Simulation summary

DFT-r2SCAN predicts that dilute O incorporated on the B sublattice (O<sub>B</sub>) in CrB-type NiB (remark: with a chemical potential of 0.0 eV for the replaced atom) has a dissolution energy from the elemental solute of 0.46 eV.
DFT-r2SCAN predicts that Ga hopping between interstitial positions in tetragonal SrTiO<sub>3</sub> (charge state +3) (remark: this method missed its lab check) has a 3D migration barrier of 0.33 eV.
DFT-r2SCAN gives the (10-11) surface of BaCu2SnS4 in P3121 (ending in half a plane of Ba over S) a work function φ of 3.26 eV.
r2SCAN with HSE06 band edges gives Al incorporated on the Si sublattice (Al<sub>Si</sub>) in Ag<sub>2</sub>SiSe<sub>3</sub> in P2<sub>1</sub>/c, No. 14 an E(0/−) - E<sub>VBM</sub> of 0.13 eV and an E<sub>CBM</sub> - E(0/−) of 1.55 eV.
DFT-r2SCAN predicts that the (110) surface plane of tetragonal Fe<sub>2</sub>B (terminated by Fe over 2 B and, on the other side, terminated by 2 Fe over Fe) has a surface energy averaged over both terminations of 3.05 J m⁻² and an azimuthally averaged mean surface stress (tensile > 0) of 2.1 N/m.
DFT-r2SCAN gives the (100) surface of V3Fe in Pm-3n (ending in V over V2Fe and, on the other side, ending in V2Fe over V) a surface energy averaged over both terminations of 2.97 J m⁻² and an azimuthally averaged mean surface stress (tensile > 0) of 1.4 N/m.
DFT-HSE06 predicts that B on Ge's site next to In on Ge's site in diamond-cubic Ge in Fd-3m has an E<sub>b</sub> for p-type limit, E<sub>F</sub> = E<sub>v</sub> (energy cost of separating the pair) of -0.15 eV, an E<sub>b</sub> for E<sub>F</sub> = E<sub>v</sub> + E<sub>g</sub>/2 (energy cost of separating the pair) of -0.15 eV, an E<sub>b</sub> for n-type limit, E<sub>F</sub> = E<sub>c</sub> (energy cost of separating the pair) of -0.15 eV and an E<sub>b</sub> for neutral defects (energy cost of separating the pair) of -0.15 eV.
r2SCAN+rVV10 gives TaIrSe4 in Pmn21 a minimum tantalum–selenium bond distance d<sub>min</sub> of 2.45 Å and a minimum iridium–selenium bond distance d<sub>min</sub> of 2.49 Å.
r2SCAN with HSE06 band edges gives Li incorporated on the Zn sublattice (Li<sub>Zn</sub>) in monoclinic Sr<sub>2</sub>ZnWO<sub>6</sub> (under the most favorable growth conditions for the defect) (remark: The perfect crystal gains by a distortion that a defect or a carrier set off in another calculation, so it is probably unstable at 0 K, and these numbers are for the undistorted form) a ΔH<sub>f</sub> (E<sub>F</sub> = E<sub>VBM</sub> + E<sub>g</sub>/2) of -0.40 eV.
DFT-r2SCAN predicts that a neutral Te vacancy (V<sub>Te</sub>) in TiAsTe in Immm, No. 71 (μ_Te at the Te-rich limit) has an E<sub>f</sub> (unrelaxed) of 2.29 eV and a change in total magnetic moment of 0.0 μB.
DFT-r2SCAN gives the (101) surface plane of CmSi<sub>2</sub> in I4<sub>1</sub>/amd, No. 141 (terminated by Cm over Si) a scalar surface stress ½ Tr f (positive if tensile) of 0.2 N/m.
DFT-HSE06 gives the (101) surface of Sr3SnS4 in I4/mmm (ending in half a plane of SnS over SrS, from the bulk band edges) an electron affinity χ of 3.01 eV.